First-principles data

VNi2Ag [P4/mmm], on the lattice of VPd2Ag by DFT-PBEsol → frequency of the lowest Γ-point optical mode (negative values denote imaginary frequencies) 60.37 cm^-1
Ga2In2AsSbP2 [#6], pressure: 1 GPa by DFT-r2SCAN → frequency of the lowest Γ-point optical mode (negative values denote imaginary frequencies) 46.86 cm^-1
AuCs2H5 [#107] by PET-OMAD-S (machine-learned potential) → frequency of the lowest Γ-point optical mode (negative values denote imaginary frequencies) 48.90 cm^-1
SnAu4Ag [#216] by DFT-PBEsol → frequency of the lowest Γ-point optical mode (negative values denote imaginary frequencies) -54.62 cm^-1
ordered Ba0.5Ca0.5S [#194] by MACE-MPA-0+D3(BJ) (machine-learned potential) → frequency of the lowest Γ-point optical mode (negative values denote imaginary frequencies) 58.98 cm^-1
Ge2Bi2S2Te3 [#160] by r2SCAN+rVV10 → frequency of the lowest Γ-point optical mode (negative values denote imaginary frequencies) 30.03 cm^-1
Ga2AlTe3 [C2/m], +2.4% uniaxial strain along [010] by rVV10 → frequency of the lowest Γ-point optical mode (negative values denote imaginary frequencies) 39.80 cm^-1
NiYB2 [#38] by DFT (LDA) → frequency of the lowest Γ-point optical mode (negative values denote imaginary frequencies) 148.7 cm^-1
CsRbK2Cd4As4 [C2/m], +2.4% uniaxial strain along [001], other dimensions held by DFT-PBEsol → frequency of the lowest Γ-point optical mode (negative values denote imaginary frequencies) 35.46 cm^-1
LaTaO4 [I41/a], +2.4% biaxial strain in the (001) plane by DFT-PBEsol → frequency of the lowest Γ-point optical mode (negative values denote imaginary frequencies) 72.66 cm^-1
MoWSiGe3 [#8], -0.5% [100] uniaxial strain by MACE-MPA-0 (machine-learned potential) → frequency of the lowest Γ-point optical mode (negative values denote imaginary frequencies) 123.3 cm^-1
Sn2V5Zr [#115] by PET-OMat-S (machine-learned potential) → frequency of the lowest Γ-point optical mode (negative values denote imaginary frequencies) 79.21 cm^-1
ordered Sn0.5Ge1.5C [#8], pressure: 8 GPa by SevenNet-0 (machine-learned potential) (remark: doubtful: it relaxed to a cell whose proportions differ from the given one's by over 8%) → frequency of the lowest Γ-point optical mode (negative values denote imaginary frequencies) 63.84 cm^-1
Hf4CO [#10] by DFT-PBEsol → frequency of the lowest Γ-point optical mode (negative values denote imaginary frequencies) 85.96 cm^-1
CdCu2GeS2Te2 [#42] by PET-MAD-S 1.6 (machine-learned potential) → frequency of the lowest Γ-point optical mode (negative values denote imaginary frequencies) 41.08 cm^-1
In2RbKAs2O [#8] by PET-MAD-S 1.6 (machine-learned potential) → frequency of the lowest Γ-point optical mode (negative values denote imaginary frequencies) 68.13 cm^-1
orthorhombic LaGaO3 [Pnma], +1.5% biaxial strain in the (001) plane by DFT-r2SCAN → frequency of the lowest Γ-point optical mode (negative values denote imaginary frequencies) 77.36 cm^-1, orientationally averaged electronic relative permittivity ε_r,∞ 4.630, n_avg (long-wavelength limit, mean over directions) 2.152
BAl3AsSb3 [#160] by PET-OMAD-S (machine-learned potential) → frequency of the lowest Γ-point optical mode (negative values denote imaginary frequencies) 44.92 cm^-1
GeNi3Si2 [#99] by MACE-MPA-0 (machine-learned potential) → frequency of the lowest Γ-point optical mode (negative values denote imaginary frequencies) 77.80 cm^-1
BaSr2Cu [P4mm] by PET-OMAD-S (machine-learned potential) → frequency of the lowest Γ-point optical mode (negative values denote imaginary frequencies) 40.67 cm^-1
tetragonal rutile tin dioxide, (100) in-plane biaxial strain of -0.75% by PBEsol+D3(BJ)-ATM+SOC → frequency of the lowest Γ-point optical mode (negative values denote imaginary frequencies) 91.41 cm^-1
rhombohedral tricalcium silicate [#160] by DFT-r2SCAN → frequency of the lowest Γ-point optical mode (negative values denote imaginary frequencies) 68.11 cm^-1, orientationally averaged electronic relative permittivity ε_r,∞ 3.037, n_avg (long-wavelength limit, mean over directions) 1.743, birefringence Δn (n_e − n_o) 0.002 [measured: refractive index 1.718 (hatrurite, at 589 nm, along c), size of the birefringence 0.006 (hatrurite, at 589 nm, approximate value, natural mineral)]
CuPdScGe2 [#119], (001) in-plane biaxial strain of -3.6% by SevenNet-l3i5 (machine-learned potential) → frequency of the lowest Γ-point optical mode (negative values denote imaginary frequencies) 80.59 cm^-1
Sr8RuPt3 [Pm-3m] by DFT-r2SCAN → frequency of the lowest Γ-point optical mode (negative values denote imaginary frequencies) -34.06 cm^-1
AlGa3N2Sb2 [#35] by DFT (LDA) → frequency of the lowest Γ-point optical mode (negative values denote imaginary frequencies) -151.8 cm^-1
BiMgSe2Br [#12] by PET-OMat-S (machine-learned potential) → frequency of the lowest Γ-point optical mode (negative values denote imaginary frequencies) 32.99 cm^-1, direction-averaged lattice contribution to the thermal conductivity at 300 K 0.964 W/(m K), mean κ_lat of the monoisotopic crystal at T = 300 K 0.970 W/(m K)
Ag2SbGaO4 [#164] by DFT-r2SCAN → frequency of the lowest Γ-point optical mode (negative values denote imaginary frequencies) -56.44 cm^-1
Ga3PtSr [#107], pressure: 5 GPa by DFT-r2SCAN → frequency of the lowest Γ-point optical mode (negative values denote imaginary frequencies) 79.12 cm^-1
Sn2CdZnP3As [#1], (001) in-plane biaxial strain of +1% by DFT-r2SCAN → frequency of the lowest Γ-point optical mode (negative values denote imaginary frequencies) 66.35 cm^-1
ordered Ni2Si0.5Ge0.5 [#74] by MACE-MPA-0 (machine-learned potential) → frequency of the lowest Γ-point optical mode (negative values denote imaginary frequencies) 61.58 cm^-1
IrNaS2 [#166] by MACE-MPA-0+D3(BJ) (machine-learned potential) → frequency of the lowest Γ-point optical mode (negative values denote imaginary frequencies) 148.9 cm^-1
AlTaNb [#74] by PET-OMat-S (machine-learned potential) → frequency of the lowest Γ-point optical mode (negative values denote imaginary frequencies) 48.14 cm^-1